Within HSE06 hybrid DFT, O interstitial in amorphous In-Ga-Zn-O (In:Ga:Zn = 4:1:1) (at a site where it rests at charge 0 as a peroxide ion, with O bonded to Ga at 2.00 Å, In at 2.26 Å, Zn at 2.30 Å, and O bonded to Zn at 1.99 Å, Ga at 2.03 Å, In at 2.28 Å) (remark: a learned potential made the glass; not checked against measurements, and a related check on crystals missed; a single hole may be bound too weakly; one site in one model; includes a lasting rearrangement of the glass) is found to have an effective correlation energy U of 0.18 eV.
a vacancy on the Ga site near the interface of SiO2 on both polar surfaces of GaN (in GaN, 6.0 Å from interface 1 (GaN (0001), Ga face, against SiO2), 4 N neighbours) was studied in TASK (remark: one site in one model; the defect moves or rebonds away from this site; not converged with the cell's size; an unsure charge correction; the same calculation in HSE06 missed its lab check), where its effective correlation energy U (charge +3) equals 1.05 eV and its effective correlation energy U (charge +2) equals -0.23 eV.
Within HSE06 hybrid DFT, V_Si near the polar-face nitrided SiO2–4H-SiC interface (0.6 Å into the 4H-SiC from interface 1, the Si face, (0001), of 4H-SiC against nitrided SiO2, at a site bonded to 3 C + 1 N) (remark: one site in one model; the defect moves or rebonds away from this site; this method missed its lab check) is found to have an effective correlation energy U (charge +1) of 0.48 eV.
Within r2SCAN meta-GGA, an N vacancy close to the SiO2/Al0.25Ga0.75N interface for the two polar orientations of Al0.25Ga0.75N (0.7 Å into the Al0.25Ga0.75N from interface 2, the N face, (000-1), of Al0.25Ga0.75N against SiO2, at a site bonded to 1 Al + 2 Ga + 1 Si) (remark: one site in one model; the defect moves or rebonds away from this site; includes a wider rearrangement of the stack; its rebonding leaves an atom further out short of a bond; the same calculation in HSE06 missed its lab check) is found to have an effective correlation energy U (charge +2) of -1.29 eV and an effective correlation energy U (charge +1) of 2.85 eV.
Within HISS, Ga on Al's site near the interface of Al2O3 on GaN(0001) (4.8 Å into the amorphous Al2O3 from interface 1, the Ga face, (0001), of GaN against Al2O3, at a site bonded to 4 O) (remark: one site in one model; the same calculation in HSE06 missed its lab check) is found to have an effective correlation energy U (charge -1) of -0.95 eV.
Within TASK, oxygen vacancy near the SiO2/Si(001) interface (3.1 Å from interface 2 in a-SiO2, coordinated by 2 Si) (remark: one site in one model; the carrier is trapped on other atoms nearby; its rebonding leaves an atom further out short of a bond; the defect moves or rebonds away from this site; the same calculation in HSE06 missed its lab check) is found to have an effective correlation energy U (charge 0) of 4.18 eV.
interstitial O atom in the vicinity of the a-HfO2/a-InGaZn4O7 interface (distance to interface 2 = 4.0 Å, in a-InGaZn4O7, CN(O) = 1 at q = +2, CN(Zn) = 4 at q = -2) was studied in TASK (remark: one site in one model; the same calculation in HSE06 missed its lab check), where its effective correlation energy U (charge -1) equals -0.11 eV.
Within HSE06 hybrid DFT, interstitial Si near the interface of Si4O5N2 on Si(001) (0.3 Å into amorphous Si4O5N2 from interface 1, bonded to 1 N + 3 Si at charge +2 and to 1 O + 2 Si at charge -2) (remark: one site in one model; includes a wider rearrangement of the stack; the defect moves or rebonds away from this site; not converged with the cell's size; a charge may be bound only by the small cell; this method missed its lab check) is found to have an effective correlation energy U (charge 0) of 3.75 eV.
Within TASK, a missing Ge atom close to the GeO2/Ge(001) heterointerface (8.4 Å into the Ge from interface 2, at a site bonded to 4 Ge) (remark: one site in one model; not converged with the cell's size; the same calculation in HSE06 missed its lab check) is found to have an effective correlation energy U (charge 0) of 0.38 eV, an effective correlation energy U (charge -1) of 0.20 eV, an effective correlation energy U (charge -2) of 0.41 eV and an effective correlation energy U (charge -3) of 0.32 eV.
Within r2SCAN meta-GGA, O interstitial defect in the vicinity of the monoclinic HfO2(001)/a-SiO2 interface (0.3 Å into the monoclinic HfO2 from interface 2, bonded to 2 Si at charge +2, bonded to 2 Si at charge -2) (remark: one site in one model; the defect moves or rebonds away from this site; its depth differs with its charge; the same calculation in HSE06 missed its lab check) is found to have an effective correlation energy U (charge +1) of 0.45 eV and an effective correlation energy U (charge 0) of 1.11 eV.
interstitial H near the interface of amorphous Al2O3 on SnO(001) (depth 0.0 Å in SnO from interface 1, O-bonded (1) at charge +1, Sn-bonded (1) at charge -1) was studied in HISS (remark: one site in one model; includes a wider rearrangement of the stack; the H stays a proton, with its electrons on the stack's own atoms; the same calculation in HSE06 missed its lab check), where its effective correlation energy U (charge 0) equals -0.75 eV.
an interstitial O2 molecule in amorphous In-Ga oxide (In:Ga = 1:5) (mean over sites beside voids) was studied in HSE06 (relaxed in HSE06) (remark: a learned potential made the glass; not checked against measurements, and a related check on crystals missed), where its effective correlation energy U equals 0.36 eV.
Within r2SCAN meta-GGA, interstitial N atom in the vicinity of the a-SiO2/a-InGaZnO4 interface (1.8 Å into the amorphous InGaZnO4 from interface 2, bonded to 1 Ga + 2 O at charge +3, bonded to 1 In + 1 O + 1 Si + 1 Zn at charge -1) (remark: one site in one model; includes a wider rearrangement of the stack; its depth differs with its charge; the same calculation in HSE06 missed its lab check) is found to have an effective correlation energy U (charge 0) of 1.20 eV.
interstitial O atom in the vicinity of the a-HfO2/a-InGaZnO4 interface (1.1 Å into the amorphous HfO2 from interface 2, bonded to 1 Hf + 1 O + 1 Zn at charge +2, bonded to 3 Hf at charge -2) was studied in r2SCAN meta-GGA (remark: one site in one model; its depth differs with its charge; the same calculation in HSE06 missed its lab check), where its effective correlation energy U (charge 0) equals 1.79 eV.
interstitial oxygen close to the interface of o-Hf0.5Zr0.5O2(100) with amorphous SiO2 (1.0 Å from interface 2 in a-SiO2, bonded to 1 O for q = +2 and to 1 Hf + 1 Si for q = -2) was studied in r2SCAN meta-GGA (remark: one site in one model; includes a wider rearrangement of the stack; the defect moves or rebonds away from this site; its depth differs with its charge; the same calculation in HSE06 missed its lab check), where its effective correlation energy U (charge +1) equals 0.42 eV, its effective correlation energy U (charge 0) equals -0.30 eV and its effective correlation energy U (charge -1) equals -0.87 eV.
Within HSE06 (relaxed in HSE06), O interstitial in an amorphous Ga-Zn mixed oxide (Ga:Zn = 1:5 by moles of metal) (site where the 0 charge state forms a peroxide anion, one O coordinated to three Zn at 2.02, 2.03 and 2.10 Å, the other to two Zn at 1.96 and 2.16 Å) (remark: a learned potential made the glass; not checked against measurements, and a related check on crystals missed; one site in one model; a lower form exists; includes a lasting rearrangement of the glass) is found to have an effective correlation energy U of -0.45 eV.